Relaxed structures from a DFT study of interstitial Li at the Si core of the Lomer edge dislocation in SiC (F-43m)

They can include metastable forms and reference structures, such as a clean host or a free molecule. Learned potentials proposed many of the starting structures, and made any amorphous part.

The defect in the dipole's cell (C280LiSi280, charge -1), relaxed in r2SCAN:
561
Lattice="15.3561 -15.482 -1.5404 15.3562 15.482 1.5401 0 0 12.3218" pbc="T T T"
Si 15.307 -13.821 0
C 13.913 -12.652 0
C 16.96 -12.724 0
Si 15.749 -9.396 0.001
Si 18.828 -9.438 0.002
Si 12.738 -9.319 0
Si 9.728 -9.209 0
C 14.276 -8.265 0.001
C 17.313 -8.305 0.001
C 20.43 -8.349 0.002
C 8.186 -8.195 0.001
C 11.269 -8.208 0
Si 6.648 -5.165 0
Si 9.729 -5.164 0
Si 12.742 -5.074 0
Si 15.74 -4.991 0.001
Si 18.825 -4.951 0.001
Si 21.965 -4.884 0.001
Si 25.116 -4.883 0
C 8.188 -4.178 0
C 5.177 -4.06 0
C 11.2 -4.061 0
C 14.17 -3.91 0.001
C 17.22 -3.863 0.001
C 20.342 -3.793 0.001
C 26.744 -3.79 0
C 23.542 -3.693 0
Si 7.015 -1.083 0
Si 9.368 -1.086 0
Si 4.159 -0.689 0
Si 12.226 -0.691 0.001
Si 1.116 -0.587 0
Si 15.263 -0.588 0.001
Si 18.359 -0.52 0.001
Si 28.727 -0.517 0
Si 21.549 -0.37 0.001
Si 25.532 -0.368 0
C 15.063 -14.906 1.541
Si 14.073 -11.564 1.541
Si 17.121 -11.629 1.542
C 18.756 -10.558 1.542
C 15.662 -10.489 1.541
C 12.676 -10.374 1.54
Si 8.187 -7.185 1.541
Si 11.274 -7.188 1.541
Si 14.291 -7.196 1.541
Si 17.328 -7.19 1.542
Si 20.435 -7.197 1.543
Si 23.541 -7.201 1.542
C 6.64 -6.176 1.541
C 9.734 -6.177 1.541
C 12.779 -6.119 1.541
C 15.79 -6.084 1.541
C 18.869 -6.076 1.542
C 21.988 -6.037 1.541
Si 8.19 -3.184 1.545
Si 5.245 -3.024 1.544
Si 11.136 -3.025 1.544
Si 14.054 -2.827 1.542
Si 17.103 -2.76 1.542
Si 20.256 -2.667 1.542
Si 26.826 -2.667 1.54
Si 23.538 -2.536 1.541
C 6.771 -2.057 1.547
C 9.608 -2.058 1.547
C 3.928 -1.762 1.542
C 12.453 -1.764 1.542
C 15.473 -1.674 1.541
C 18.566 -1.614 1.541
C 28.525 -1.611 1.54
C 21.774 -1.482 1.541
C 25.313 -1.48 1.54
Si 3.029 1.597 1.543
Si 13.35 1.593 1.542
Si 16.422 1.658 1.541
Si 19.436 1.755 1.541
Si 27.646 1.758 1.54
Si 22.251 2.082 1.541
Si 24.83 2.084 1.541
C 8.175 2.445 1.536
C 4.752 2.664 1.543
C 11.625 2.666 1.54
C 14.771 2.76 1.539
C 17.816 2.831 1.54
C 20.699 3.047 1.541
C 26.384 3.048 1.54
C 23.541 3.321 1.541
Si 6.617 5.955 1.545
Si 9.754 5.953 1.544
Si 12.9 6.042 1.54
Si 15.98 6.084 1.54
Si 18.99 6.161 1.541
Si 22 6.273 1.541
C 8.186 7.113 1.541
C 11.298 7.133 1.54
C 14.415 7.18 1.539
C 17.452 7.219 1.54
C 20.459 7.275 1.541
Si 18.992 10.407 1.54
Si 12.904 10.532 1.54
Si 15.993 10.491 1.54
C 14.513 11.622 1.54
C 17.564 11.574 1.54
Si 6.159 1.437 1.571
Si 10.233 1.427 1.571
Si 15.312 -13.82 3.081
C 13.915 -12.652 3.081
C 16.967 -12.725 3.081
Si 15.749 -9.396 3.082
Si 18.829 -9.439 3.083
Si 12.738 -9.32 3.081
Si 9.728 -9.209 3.081
C 20.432 -8.353 3.081
C 14.277 -8.265 3.081
C 17.314 -8.305 3.082
C 8.186 -8.196 3.081
C 11.269 -8.208 3.081
Si 6.648 -5.165 3.083
Si 9.729 -5.164 3.083
Si 12.741 -5.073 3.082
Si 15.739 -4.99 3.082
Si 18.825 -4.951 3.082
Si 21.965 -4.884 3.082
Si 25.116 -4.883 3.081
C 8.188 -4.179 3.084
C 5.177 -4.061 3.083
C 11.2 -4.061 3.083
C 14.17 -3.91 3.082
C 17.22 -3.862 3.082
C 20.342 -3.793 3.082
C 26.745 -3.79 3.08
C 23.542 -3.693 3.081
Si 7.039 -1.034 3.082
Si 9.343 -1.034 3.082
Si 4.165 -0.681 3.086
Si 12.219 -0.683 3.087
Si 1.118 -0.584 3.082
Si 15.261 -0.586 3.082
Si 18.359 -0.52 3.082
Si 28.727 -0.517 3.081
Si 21.549 -0.37 3.082
Si 25.533 -0.368 3.081
C 5.881 0.37 3.09
C 10.501 0.367 3.09
C 2.792 0.513 3.082
C 13.589 0.513 3.08
C 16.671 0.575 3.081
C 19.762 0.672 3.081
C 27.325 0.674 3.081
C 22.723 1.067 3.081
C 24.361 1.068 3.081
Si 8.185 3.595 3.086
Si 4.901 3.773 3.088
Si 11.473 3.773 3.085
Si 14.608 3.853 3.081
Si 17.655 3.916 3.08
Si 20.606 4.097 3.081
Si 26.477 4.099 3.081
Si 23.541 4.285 3.081
C 6.592 4.785 3.08
C 9.778 4.783 3.078
C 12.972 4.926 3.08
C 16.066 4.995 3.08
C 19.052 5.108 3.081
C 22.011 5.269 3.081
C 25.072 5.269 3.081
Si 11.292 8.284 3.081
Si 14.401 8.291 3.08
Si 17.44 8.285 3.081
Si 20.456 8.293 3.081
C 9.741 9.447 3.081
C 12.862 9.409 3.08
C 15.941 9.4 3.08
C 18.952 9.364 3.081
Si 14.629 12.722 3.08
Si 17.683 12.656 3.081
C 16.263 13.811 3.081
C 15.065 -14.906 4.621
Si 14.074 -11.564 4.621
Si 17.123 -11.629 4.621
C 18.759 -10.56 4.622
C 15.664 -10.49 4.621
C 12.676 -10.375 4.621
Si 8.187 -7.185 4.622
Si 11.274 -7.188 4.622
Si 14.291 -7.196 4.622
Si 17.328 -7.19 4.622
Si 20.436 -7.199 4.622
Si 23.541 -7.203 4.621
C 6.64 -6.177 4.622
C 9.734 -6.177 4.622
C 12.779 -6.12 4.622
C 15.79 -6.084 4.622
C 18.869 -6.076 4.622
C 21.989 -6.037 4.621
Si 8.19 -3.173 4.622
Si 5.25 -3.016 4.622
Si 11.131 -3.016 4.622
Si 14.051 -2.825 4.623
Si 17.102 -2.76 4.622
Si 20.256 -2.666 4.622
Si 26.826 -2.666 4.62
Si 23.538 -2.536 4.621
C 6.772 -2.046 4.619
C 9.606 -2.047 4.62
C 3.926 -1.761 4.622
C 12.454 -1.763 4.623
C 15.472 -1.673 4.622
C 18.566 -1.614 4.622
C 28.525 -1.611 4.621
C 21.774 -1.482 4.622
C 25.313 -1.48 4.621
Si 6.233 1.44 4.627
Si 10.151 1.436 4.626
Si 3.045 1.598 4.622
Si 13.334 1.595 4.621
Si 16.418 1.658 4.621
Si 19.434 1.755 4.621
Si 27.647 1.758 4.621
Si 22.251 2.082 4.622
Si 24.83 2.084 4.621
C 8.184 2.411 4.617
C 4.777 2.656 4.622
C 11.599 2.658 4.619
C 14.763 2.759 4.62
C 17.813 2.831 4.62
C 20.699 3.047 4.622
C 26.385 3.048 4.621
C 23.541 3.321 4.621
Si 6.621 5.947 4.622
Si 9.751 5.945 4.621
Si 12.9 6.041 4.621
Si 15.979 6.084 4.621
Si 18.99 6.16 4.621
Si 22 6.273 4.621
C 8.186 7.111 4.62
C 11.296 7.131 4.62
C 14.415 7.18 4.62
C 17.452 7.218 4.621
C 20.459 7.274 4.621
Si 18.993 10.408 4.622
Si 12.904 10.532 4.62
Si 15.994 10.492 4.621
C 14.513 11.622 4.621
C 17.565 11.575 4.621
Si 15.311 -13.82 6.161
C 13.915 -12.652 6.161
C 16.967 -12.725 6.161
Si 15.75 -9.396 6.161
Si 18.829 -9.439 6.16
Si 12.738 -9.32 6.161
Si 9.728 -9.209 6.161
C 20.432 -8.353 6.161
C 14.277 -8.266 6.161
C 17.314 -8.305 6.161
C 8.186 -8.196 6.161
C 11.27 -8.209 6.161
Si 6.649 -5.162 6.161
Si 9.728 -5.161 6.161
Si 12.74 -5.071 6.161
Si 15.739 -4.99 6.162
Si 18.825 -4.95 6.162
Si 21.965 -4.884 6.161
Si 25.116 -4.883 6.16
C 8.188 -4.175 6.161
C 5.178 -4.058 6.161
C 11.198 -4.059 6.161
C 14.17 -3.91 6.162
C 17.22 -3.862 6.162
C 20.342 -3.793 6.162
C 26.745 -3.79 6.16
C 23.542 -3.693 6.161
Si 7.041 -1.035 6.161
Si 9.341 -1.035 6.161
Si 4.174 -0.676 6.161
Si 12.208 -0.677 6.161
Si 1.121 -0.583 6.161
Si 15.257 -0.585 6.162
Si 18.358 -0.52 6.162
Si 28.729 -0.516 6.161
Si 21.549 -0.37 6.162
Si 25.533 -0.368 6.161
C 5.895 0.377 6.162
C 10.485 0.376 6.16
C 2.796 0.514 6.162
C 13.583 0.514 6.16
C 16.669 0.575 6.161
C 19.761 0.673 6.161
C 27.326 0.674 6.161
C 22.723 1.067 6.162
C 24.361 1.068 6.161
Si 8.186 3.587 6.16
Si 4.907 3.768 6.162
Si 11.468 3.768 6.159
Si 14.606 3.852 6.16
Si 17.653 3.916 6.161
Si 20.605 4.097 6.162
Si 26.477 4.099 6.161
Si 23.541 4.285 6.161
C 6.594 4.783 6.161
C 9.777 4.782 6.16
C 12.97 4.924 6.159
C 16.065 4.994 6.16
C 19.051 5.108 6.161
C 22.011 5.268 6.162
C 25.072 5.268 6.161
Si 11.291 8.282 6.16
Si 14.401 8.291 6.16
Si 17.44 8.285 6.161
Si 20.456 8.293 6.162
C 9.741 9.447 6.161
C 12.861 9.408 6.16
C 15.941 9.401 6.161
C 18.952 9.364 6.162
Si 14.63 12.723 6.161
Si 17.685 12.658 6.162
C 16.264 13.811 6.161
C 15.063 -14.906 7.701
Si 14.073 -11.564 7.701
Si 17.121 -11.629 7.701
C 18.756 -10.558 7.701
C 15.662 -10.489 7.702
C 12.676 -10.375 7.701
Si 8.187 -7.185 7.701
Si 11.274 -7.188 7.701
Si 14.29 -7.196 7.701
Si 17.328 -7.19 7.702
Si 20.435 -7.197 7.7
Si 23.541 -7.201 7.7
C 6.64 -6.177 7.7
C 9.734 -6.177 7.7
C 12.779 -6.12 7.701
C 15.79 -6.084 7.702
C 18.868 -6.076 7.702
C 21.988 -6.036 7.701
Si 8.19 -3.173 7.7
Si 5.25 -3.016 7.701
Si 11.131 -3.016 7.7
Si 14.051 -2.825 7.701
Si 17.102 -2.76 7.702
Si 20.256 -2.667 7.702
Si 26.826 -2.666 7.7
Si 23.538 -2.536 7.701
C 6.772 -2.047 7.702
C 9.606 -2.047 7.702
C 3.926 -1.761 7.699
C 12.454 -1.763 7.699
C 15.472 -1.673 7.701
C 18.566 -1.614 7.702
C 28.525 -1.611 7.701
C 21.774 -1.482 7.702
C 25.313 -1.48 7.701
Si 6.233 1.44 7.696
Si 10.151 1.436 7.695
Si 3.045 1.598 7.701
Si 13.334 1.595 7.699
Si 16.418 1.658 7.701
Si 19.434 1.755 7.702
Si 27.647 1.758 7.701
Si 22.251 2.082 7.702
Si 24.83 2.084 7.701
C 8.183 2.411 7.704
C 4.777 2.656 7.702
C 11.598 2.658 7.699
C 14.763 2.759 7.7
C 17.813 2.831 7.701
C 20.699 3.047 7.702
C 26.385 3.048 7.701
C 23.541 3.321 7.702
Si 6.621 5.947 7.7
Si 9.751 5.945 7.699
Si 12.9 6.041 7.699
Si 15.979 6.084 7.7
Si 18.99 6.16 7.701
Si 22 6.272 7.702
C 8.186 7.111 7.701
C 11.296 7.131 7.7
C 14.415 7.18 7.7
C 17.452 7.218 7.701
C 20.459 7.274 7.702
Si 18.994 10.41 7.701
Si 12.904 10.532 7.7
Si 15.994 10.492 7.701
C 14.513 11.622 7.701
C 17.564 11.574 7.701
Si 15.307 -13.821 9.241
C 13.912 -12.652 9.242
C 16.96 -12.724 9.242
Si 15.749 -9.396 9.242
Si 18.828 -9.438 9.241
Si 12.738 -9.32 9.241
Si 9.728 -9.209 9.242
C 14.276 -8.265 9.242
C 17.313 -8.305 9.242
C 20.429 -8.35 9.241
C 8.186 -8.195 9.242
C 11.269 -8.208 9.241
Si 6.648 -5.165 9.24
Si 9.729 -5.164 9.24
Si 12.741 -5.073 9.24
Si 15.739 -4.99 9.242
Si 18.825 -4.951 9.242
Si 21.965 -4.884 9.242
Si 25.116 -4.883 9.241
C 8.188 -4.179 9.238
C 5.177 -4.061 9.24
C 11.2 -4.061 9.239
C 14.169 -3.91 9.241
C 17.22 -3.863 9.242
C 20.341 -3.793 9.242
C 26.744 -3.79 9.241
C 23.542 -3.693 9.241
Si 7.038 -1.034 9.24
Si 9.343 -1.034 9.239
Si 4.165 -0.682 9.236
Si 12.219 -0.683 9.236
Si 1.118 -0.584 9.24
Si 15.261 -0.586 9.241
Si 18.359 -0.52 9.242
Si 28.727 -0.517 9.241
Si 21.549 -0.37 9.242
Si 25.532 -0.368 9.241
C 5.881 0.37 9.233
C 10.501 0.367 9.23
C 2.791 0.513 9.242
C 13.589 0.513 9.239
C 16.671 0.575 9.241
C 19.762 0.672 9.242
C 27.325 0.674 9.242
C 22.723 1.067 9.242
C 24.361 1.068 9.242
Si 8.184 3.595 9.235
Si 4.901 3.773 9.236
Si 11.473 3.773 9.233
Si 14.608 3.853 9.239
Si 17.654 3.916 9.241
Si 20.605 4.097 9.242
Si 26.477 4.099 9.241
Si 23.541 4.285 9.242
C 6.591 4.785 9.242
C 9.778 4.783 9.241
C 12.972 4.926 9.239
C 16.066 4.995 9.24
C 19.052 5.108 9.242
C 22.011 5.268 9.242
C 25.072 5.269 9.242
Si 11.292 8.284 9.239
Si 14.401 8.291 9.24
Si 17.44 8.285 9.241
Si 20.456 8.293 9.241
C 9.741 9.447 9.241
C 12.862 9.409 9.24
C 15.941 9.4 9.241
C 18.952 9.364 9.241
Si 14.63 12.723 9.241
Si 17.685 12.658 9.24
C 16.264 13.811 9.241
Si 10.233 1.427 10.75
C 15.063 -14.906 10.782
Si 14.072 -11.563 10.782
Si 17.119 -11.629 10.782
C 18.755 -10.557 10.783
C 15.661 -10.488 10.782
C 12.675 -10.374 10.782
Si 8.187 -7.185 10.782
Si 11.274 -7.188 10.782
Si 14.29 -7.196 10.782
Si 17.328 -7.19 10.783
Si 20.435 -7.197 10.782
Si 23.541 -7.201 10.781
C 6.64 -6.176 10.782
C 9.734 -6.177 10.781
C 12.779 -6.119 10.782
C 15.79 -6.084 10.782
C 18.868 -6.076 10.783
C 21.988 -6.036 10.782
Si 8.19 -3.184 10.777
Si 5.245 -3.024 10.779
Si 11.136 -3.025 10.778
Si 14.053 -2.827 10.782
Si 17.103 -2.761 10.783
Si 20.256 -2.667 10.783
Si 26.826 -2.667 10.781
Si 23.538 -2.536 10.782
C 6.771 -2.057 10.775
C 9.608 -2.058 10.775
C 3.928 -1.762 10.78
C 12.453 -1.764 10.78
C 15.473 -1.674 10.782
C 18.566 -1.614 10.782
C 28.525 -1.611 10.781
C 21.774 -1.482 10.782
C 25.313 -1.48 10.782
Si 6.159 1.437 10.751
Si 3.029 1.597 10.78
Si 13.35 1.593 10.778
Si 16.422 1.658 10.781
Si 19.436 1.755 10.782
Si 27.646 1.758 10.782
Si 22.251 2.082 10.783
Si 24.83 2.084 10.782
C 8.174 2.445 10.784
C 4.751 2.663 10.781
C 11.624 2.666 10.778
C 14.77 2.76 10.781
C 17.816 2.831 10.781
C 20.699 3.047 10.783
C 26.384 3.048 10.782
C 23.541 3.321 10.782
Si 6.617 5.956 10.777
Si 9.753 5.953 10.777
Si 12.9 6.042 10.779
Si 15.98 6.084 10.781
Si 18.99 6.161 10.782
Si 22 6.273 10.782
C 8.186 7.113 10.781
C 11.298 7.133 10.78
C 14.415 7.18 10.78
C 17.452 7.218 10.781
C 20.459 7.275 10.782
Si 18.992 10.408 10.781
Si 12.904 10.532 10.781
Si 15.994 10.492 10.781
C 14.513 11.622 10.781
C 17.564 11.575 10.781
C 5.914 0.383 12.322
C 10.469 0.378 12.321
C 2.796 0.515 12.323
C 13.585 0.514 12.321
C 16.671 0.575 12.322
C 19.762 0.672 12.322
C 27.325 0.674 12.322
Li 8.201 1.108 12.321
C 22.723 1.067 12.323
C 24.361 1.068 12.322
Si 8.182 3.656 12.321
Si 4.897 3.774 12.323
Si 11.476 3.774 12.32
Si 14.61 3.853 12.321
Si 17.655 3.916 12.322
Si 20.606 4.097 12.323
Si 26.476 4.099 12.322
Si 23.541 4.285 12.322
C 6.584 4.799 12.322
C 9.783 4.796 12.321
C 12.972 4.927 12.32
C 16.067 4.995 12.321
C 19.052 5.108 12.322
C 22.011 5.269 12.322
C 25.072 5.269 12.322
Si 11.292 8.284 12.321
Si 14.401 8.291 12.321
Si 17.44 8.285 12.322
Si 20.456 8.293 12.322
C 9.741 9.447 12.322
C 12.862 9.409 12.321
C 15.941 9.4 12.321
C 18.952 9.364 12.322
Si 14.629 12.722 12.321
Si 17.683 12.656 12.321
C 16.263 13.811 12.321
